{"compound": "MgO", "space_group": "Fm-3m", "system": "vacancy of Mg next to a vacancy of O, charge +1, spin 1/2, about C4v symmetry, nucleus: Mg with 6 O at 2.06 to 2.15 Å, 2.15 Å from the atom with the most spin, mean of 4 alike", "method": "DD-PBE0 on HSE06 geometries", "remark": "the isotropic part lacks core polarization", "²⁵Mg Fermi contact term a_iso [MHz]": 2.00, "magnesium-25 anisotropic HFCC b defined by A∥ = a_iso + 2b [MHz]": -0.26}
{"compound": "alpha-quartz SiO2", "system": "Mg–N defect pair (MgSi–NO), charge +1, spin 1, about C1 symmetry, nucleus: Mg with 4 O at 1.84 to 2.19 Å, part of the defect, 3.49 Å from the atom with the most spin", "method": "PBEsol on HSE06 geometries", "remark": "the isotropic part lacks core polarization", "²⁵Mg Fermi contact term a_iso [MHz]": 0.17, "magnesium-25 anisotropic HFCC b defined by A∥ = a_iso + 2b [MHz]": -0.10}